Simulation summary

When an ordered monolayer of the thiol C2H6S (R-SH → RS* + ½ H2, R = ethyl) on clean molybdenum (110) surface (areal density 3.58 nm⁻², 1-molecule supercell) is calculated with optB88-vdW on rev-vdW-DF2 geometries (remark: not checked against measurements), the average reaction energy per adsorbate (uncoated surface and gas as reference, negative = favourable) is -2.62 eV.

When an ordered monolayer of the alkyne C20H38 (R-C≡CH → RCC* + ½ H2, R = octadecyl) on clean copper (100) surface (areal density 5.26 nm⁻², 2-molecule supercell) is calculated with r2SCAN+rVV10 on rev-vdW-DF2 geometries (remark: not checked against measurements), the average reaction energy per adsorbate (uncoated surface and gas as reference, negative = favourable) is -2.81 eV and the substrate work function before coating is 4.66 eV.

When an ordered monolayer of the aminosilane C16H21NSi (O-H* + R-SiMe2(NMe2) → O-SiMe2R* + HNMe2, R = biphenyl-4-yl) on surface-hydroxylated alpha-Al₂O₃(0001) with bridged OH groups at an areal density of 15.3 nm⁻² (areal density 2.56 nm⁻², 2-molecule supercell) is calculated with rev-vdW-DF2 (remark: not checked against measurements), the average reaction energy per adsorbate (uncoated surface and gas as reference, negative = favourable) is -0.66 eV and the areal reaction energy ΔE/A (uncoated surface and gas as reference, ΔE < 0 favorable) is -1.7 eV/nm².

We ran optB88-vdW on rev-vdW-DF2 geometries on an ordered monolayer of the thiol C6H5F9S (R-SH → RS* + ½ H2, R = 1H,1H,2H,2H-perfluorohexyl) on clean tungsten (110) surface (areal density 2.83 nm⁻², 1-molecule supercell) (remark: not checked against measurements) and found that its average reaction energy per adsorbate (uncoated surface and gas as reference, negative = favourable) is -2.97 eV.

When an ordered monolayer of the carboxylic acid C3H6O2 (R-COOH → RCOO* + H*, R = ethyl, H* on a surface anion) on clean (1̄11) surface of monoclinic HfO₂ (areal density 2.29 nm⁻², 1-molecule supercell) is calculated with optB88-vdW on rev-vdW-DF2 geometries (remark: not checked against measurements), the average reaction energy per adsorbate (uncoated surface and gas as reference, negative = favourable) is -2.81 eV.

When an ordered monolayer of the phosphonic acid C11H25O4P (R-PO(OH)2 → RPO3H* + ½ H2, R = 11-hydroxyundecyl) on clean cobalt (0001) surface (areal density 3.17 nm⁻², 1-molecule supercell) is calculated with rev-vdW-DF2 (remark: not checked against measurements), the average reaction energy per adsorbate (uncoated surface and gas as reference, negative = favourable) is -2.58 eV, the areal reaction energy ΔE/A (uncoated surface and gas as reference, ΔE < 0 favorable) is -8.2 eV/nm² and the substrate work function before coating is 5.22 eV.

When an ordered monolayer of the alkyne C14H26 (Si-H* + R-C≡CH → Si-CH=CHR*, R = dodecyl) on H-terminated Si(111) (one H per surface Si atom) (areal density 5.21 nm⁻², 2-molecule supercell) is calculated with optB88-vdW on rev-vdW-DF2 geometries (remark: not checked against measurements), the average reaction energy per adsorbate (uncoated surface and gas as reference, negative = favourable) is -2.85 eV.

We ran rev-vdW-DF2 on an ordered monolayer of the alcohol C18H38O (R-OH → RO* + H*, R = octadecyl, H* on a surface anion) on bare monoclinic WO3(001) (1.84 molecules per nm², 1 per cell) (remark: not checked against measurements; protons moved, so the layer isn't quite the equation's product) and found that its average reaction energy per adsorbate (uncoated surface and gas as reference, negative = favourable) is -2.53 eV and its areal reaction energy ΔE/A (uncoated surface and gas as reference, ΔE < 0 favorable) is -4.7 eV/nm².

We ran optB88-vdW on rev-vdW-DF2 geometries on an ordered monolayer of the silanetriol C12H28O3Si (O-H* + R-Si(OH)3 → O-Si(OH)2R* + H2O, R = dodecyl) on α-quartz SiO2(0001) with 9.7 geminal silanols per nm² (3.25 molecules per nm², 2 per cell) (remark: not checked against measurements; the silanes aren't cross-linked) and found that its average reaction energy per adsorbate (uncoated surface and gas as reference, negative = favourable) is -1.72 eV.

When an ordered monolayer of the carboxylic acid C12H24O2 (R-COOH → RCOO* + ½ H2, R = undecyl) on clean ruthenium (0001) surface (areal density 3.97 nm⁻², 1-molecule supercell) is calculated with optB88-vdW on rev-vdW-DF2 geometries (remark: not checked against measurements), the average reaction energy per adsorbate (uncoated surface and gas as reference, negative = favourable) is -2.58 eV.

We ran BEEF-vdW on rev-vdW-DF2 geometries on an ordered monolayer of the amine C8H19N (R-NH2 → RNH2*, R = octyl) on clean (1̄11) surface of monoclinic ZrO₂ (areal density 2.25 nm⁻², 1-molecule supercell) (remark: not checked against measurements) and found that its average reaction energy per adsorbate (uncoated surface and gas as reference, negative = favourable) is -1.42 eV.

We ran BEEF-vdW on rev-vdW-DF2 geometries on an ordered monolayer of the sulfonic acid C8H18O3S (R-SO3H → RSO3* + H*, R = octyl, H* on a surface anion) on bare (111)-oriented Cu₂O surface (areal density 3.23 nm⁻², 1-molecule supercell) (remark: not checked against measurements; a non-stoichiometric surface may be more stable; includes a rearrangement of the surface) and found that its average reaction energy per adsorbate (uncoated surface and gas as reference, negative = favourable) is -2.44 eV.

When an ordered monolayer of the thiol C11H24S (R-SH → RS* + H*, R = undecyl, H* on a surface anion) on bare anatase TiO2(101) (3.45 molecules per nm², 2 per cell) is calculated with optB88-vdW on rev-vdW-DF2 geometries (remark: not checked against measurements; protons moved, so the layer isn't quite the equation's product), the average reaction energy per adsorbate (uncoated surface and gas as reference, negative = favourable) is -2.01 eV.

We ran BEEF-vdW on rev-vdW-DF2 geometries on an ordered monolayer of the thiol C18H38S (R-SH → RS* + ½ H2, R = octadecyl) on bare TiN(100) (3.2 molecules per nm², 2 per cell) (remark: not checked against measurements) and found that its average reaction energy per adsorbate (uncoated surface and gas as reference, negative = favourable) is -2.02 eV and its substrate work function before coating is 3.14 eV.

We ran optB88-vdW on rev-vdW-DF2 geometries on an ordered monolayer of the phosphonic acid C4H11O3P (R-PO(OH)2 → RPO3H* + H*, R = butyl, H* on a surface anion) on bare wurtzite ZnO(10-10) (areal density 3.98 nm⁻², 2-molecule supercell) (remark: not checked against measurements; a proton has passed between the heads, so the equation gives their average form) and found that its average reaction energy per adsorbate (uncoated surface and gas as reference, negative = favourable) is -3.42 eV.

When an ordered monolayer of the carboxylic acid C19H38O2 (R-COOH → RCOO* + ½ H2, R = octadecyl) on bare Ag(111) (4.63 molecules per nm², 1 per cell) is calculated with optB88-vdW on rev-vdW-DF2 geometries (remark: not checked against measurements), the average reaction energy per adsorbate (uncoated surface and gas as reference, negative = favourable) is -2.42 eV.

We ran BEEF-vdW on rev-vdW-DF2 geometries on an ordered monolayer of the thiol C2H6S (R-SH → RS* + ½ H2, R = ethyl) on clean gold (111) surface (areal density 3.92 nm⁻², 2-molecule supercell) (remark: not checked against measurements; without the metal adatoms that real thiolates bind; without the herringbone reconstruction) and found that its average reaction energy per adsorbate (uncoated surface and gas as reference, negative = favourable) is -0.18 eV.

When an ordered monolayer of the thiol C10H5F17S (R-SH → RS* + ½ H2, R = 1H,1H,2H,2H-perfluorodecyl) on bare Ta(110) (2.61 molecules per nm², 1 per cell) is calculated with BEEF-vdW on rev-vdW-DF2 geometries (remark: not checked against measurements), the average reaction energy per adsorbate (uncoated surface and gas as reference, negative = favourable) is -3.25 eV and the substrate work function before coating is 5.01 eV.